DFT results

We ran LAK on r2SCAN geometries on an In atom (neighbours O at 2.04, 2.10, 2.14, 2.16 and 2.20 Å; nearest metal In at 3.15 Å; 4.57 Å from the defect) at an O vacancy holding two H (charge +1; as H2; the missing O was bonded to 2 In, 1 Ga and 1 Zn; nearest metals Zn at 2.2 Å, Ga at 2.3 Å, In at 2.6 Å, In at 2.6 Å and Ga at 3.2 Å) in amorphous InGaZnO4 of low density (4.75 g/cm³) (remark: a learned potential made the glass; this form is never the stable one in HSE06) and found that its net s spin on the atom (in its PAW sphere) is 0.001 electrons, its net p spin on the atom (in its PAW sphere) is 0.001 electrons and its net d spin on the atom (in its PAW sphere) is 0.000 electrons.
We ran DFT (r2SCAN) on a Zn atom (neighbours O at 1.91, 1.93, 2.02 and 2.32 Å; nearest metal Zn at 3.11 Å; 4.58 Å from the defect) at an O vacancy (charge +1; the missing O was bonded to 2 Ga and 1 Zn; nearest metals Ga at 1.6 Å, Ga at 2.0 Å, Zn at 2.3 Å, Zn at 3.5 Å and Ga at 3.6 Å) in amorphous In-Ga-Zn oxide (In:Ga:Zn = 1:1:2) (remark: a learned potential made the glass; this form is never the stable one in HSE06) and found that its net s spin on the atom (in its PAW sphere) is 0.002 electrons, its net p spin on the atom (in its PAW sphere) is 0.003 electrons and its net d spin on the atom (in its PAW sphere) is 0.002 electrons.
We ran DFT (r2SCAN) on an O atom (neighbours Zn at 1.94 Å (which has 4 O), Zn at 1.96 Å (4 O), Zn at 2.04 Å (4 O), Zn at 2.05 Å (4 O); H at 2.23 Å; 2.23 Å from the defect) at interstitial H (charge 0; as H on metal; nearest metals Zn at 1.7 Å, In at 2.1 Å, Zn at 2.4 Å, Zn at 2.9 Å and In at 3.0 Å) in amorphous In-Zn-O with In:Zn = 1:1 (remark: a learned potential made the glass; the structure isn't a minimum in HSE06; this form is never the stable one in HSE06) and found that its net s spin on the atom (in its PAW sphere) is 0.006 electrons and its net p spin on the atom (in its PAW sphere) is 0.117 electrons.
When an O atom (neighbours Ga at 1.80 Å (which has 4 O), Zn at 1.86 Å (3 O), Zn at 1.91 Å (4 O); 2.9 Å from the defect) at interstitial H (charge 0; as H on metal; nearest metals Zn at 1.7 Å, Zn at 2.8 Å, Ga at 3.2 Å, Ga at 3.3 Å and Ga at 3.4 Å) in amorphous Ga-Zn oxide (Ga:Zn = 2:1) is calculated with HSE06 on r2SCAN geometries (remark: a learned potential made the glass; this form is never the stable one in HSE06), the net s spin on the atom (in its PAW sphere) is 0.001 electrons and the net p spin on the atom (in its PAW sphere) is 0.038 electrons.
When an O atom (neighbours Ga at 1.90 Å (which has 3 O), Ga at 2.14 Å (5 O), In at 2.20 Å (5 O), In at 2.21 Å (5 O); 2.29 Å from the defect) at an O vacancy (charge +1; the missing O was bonded to 1 In, 1 Ga and 2 Zn; nearest metals Ga at 1.6 Å, Zn at 1.9 Å, Zn at 2.3 Å, In at 2.7 Å and Ga at 3.5 Å) in a-InGaZnO (In:Ga:Zn = 1:3:2) is calculated with DFT (r2SCAN) (remark: a learned potential made the glass; this form is never the stable one in HSE06), the net s spin on the atom (in its PAW sphere) is 0.005 electrons and the net p spin on the atom (in its PAW sphere) is 0.049 electrons.
When a Zn atom (neighbours O at 1.85, 1.96, 2.09 and 2.13 Å; nearest metal Zn at 2.80 Å; 5.38 Å from the defect) at an O vacancy (charge +1; the missing O was bonded to 4 Zn; nearest metals Zn at 1.8 Å, Zn at 1.9 Å, Zn at 2.0 Å, Zn at 2.4 Å and Zn at 3.1 Å) in amorphous Ga-Zn-O with Ga:Zn = 1:5 is calculated with HSE06 on r2SCAN geometries (remark: a learned potential made the glass; this form is never the stable one in HSE06), the net s spin on the atom (in its PAW sphere) is 0.002 electrons, the net p spin on the atom (in its PAW sphere) is 0.002 electrons and the net d spin on the atom (in its PAW sphere) is 0.001 electrons.
We ran HSE06 on r2SCAN geometries on an O atom (neighbours Zn at 1.94 Å (which has 4 O), Zn at 1.97 Å (5 O), Zn at 2.02 Å (4 O), In at 2.13 Å (4 O); 3.2 Å from the defect) at an O vacancy (charge +1; the missing O was bonded to 1 In, 1 Ga and 1 Zn; nearest metals In at 2.1 Å, Ga at 2.2 Å, Zn at 2.4 Å, Zn at 3.2 Å and Ga at 3.2 Å) in amorphous In-Ga-Zn oxide (In:Ga:Zn = 1:3:6) (remark: a learned potential made the glass; it may ionize in a larger cell; this form is never the stable one in HSE06) and found that its net s spin on the atom (in its PAW sphere) is 0.006 electrons and its net p spin on the atom (in its PAW sphere) is 0.035 electrons.
We ran HSE06 on r2SCAN geometries on an In atom (neighbours O at 2.05, 2.05, 2.10, 2.19 and 2.58 Å; nearest metal Ga at 3.18 Å; 4.23 Å from the defect) at an O vacancy (charge +1; the missing O was bonded to 3 In and 1 Ga; nearest metals In at 1.9 Å, In at 2.1 Å, Ga at 2.4 Å, In at 2.6 Å and In at 3.8 Å) in amorphous In-Ga oxide (In:Ga = 1:1) (remark: a learned potential made the glass; this form is never the stable one in HSE06) and found that its net s spin on the atom (in its PAW sphere) is 0.003 electrons, its net p spin on the atom (in its PAW sphere) is 0.004 electrons and its net d spin on the atom (in its PAW sphere) is 0.001 electrons.
We ran LAK on r2SCAN geometries on an O atom (neighbours Zn at 2.05 Å (which has 4 O), Zn at 2.08 Å (4 O), In at 2.17 Å (3 O), In at 2.22 Å (6 O); 3.12 Å from the defect) at an O vacancy (charge +1; the missing O was bonded to 2 In and 1 Ga; nearest metals In at 1.5 Å, Ga at 2.6 Å, In at 2.7 Å, Zn at 3.2 Å and In at 4.7 Å) in a-InGaZnO (In:Ga:Zn = 4:1:1) (remark: a learned potential made the glass; this form is never the stable one in HSE06) and found that its net s spin on the atom (in its PAW sphere) is 0.006 electrons and its net p spin on the atom (in its PAW sphere) is 0.061 electrons.
We ran DFT (r2SCAN) on an O atom (neighbours Ga at 1.77 Å (which has 3 O), Ga at 1.79 Å (4 O); 3.15 Å from the defect) at an O vacancy (charge +1; the missing O was bonded to 1 In and 2 Ga; nearest metals Ga at 1.5 Å, Ga at 2.0 Å, In at 2.5 Å, Ga at 3.3 Å and Ga at 3.6 Å) in amorphous In-Ga-O with In:Ga = 1:5 (remark: a learned potential made the glass; this form is never the stable one in HSE06) and found that its net s spin on the atom (in its PAW sphere) is 0.003 electrons and its net p spin on the atom (in its PAW sphere) is 0.056 electrons.
When a Ga atom (neighbours O at 1.83 and 1.83 Å; H at 1.76 Å; nearest metal Zn at 2.81 Å; 1.76 Å from the defect) with the most spin in its sphere at an O vacancy holding one H (charge 0; as H on metal; the missing O was bonded to 2 In and 1 Ga; nearest metals Ga at 1.9 Å, In at 2.0 Å, In at 2.3 Å, Ga at 3.3 Å and Zn at 3.4 Å) in a-InGaZnO (In:Ga:Zn = 3:2:1) is calculated with DFT (r2SCAN) (remark: a learned potential made the glass; it may ionize in a larger cell; this form is never the stable one in HSE06), the net s spin on the atom (in its PAW sphere) is 0.152 electrons, the net p spin on the atom (in its PAW sphere) is 0.116 electrons and the net d spin on the atom (in its PAW sphere) is 0.004 electrons.
We ran DFT (r2SCAN) on a Ga atom (neighbours O at 1.83, 1.83, 1.90 and 1.90 Å; nearest metal Zn at 3.07 Å; 7.18 Å from the defect) at an O vacancy holding one H (charge 0; as H on metal; the missing O was bonded to 1 Ga and 3 Zn; nearest metals Zn at 2.0 Å, Zn at 2.0 Å, Ga at 2.0 Å, Zn at 2.1 Å and Zn at 3.6 Å) in amorphous Ga-Zn-O with Ga:Zn = 1:1 (remark: a learned potential made the glass; this form is never the stable one in HSE06) and found that its net s spin on the atom (in its PAW sphere) is 0.005 electrons, its net p spin on the atom (in its PAW sphere) is 0.005 electrons and its net d spin on the atom (in its PAW sphere) is 0.001 electrons.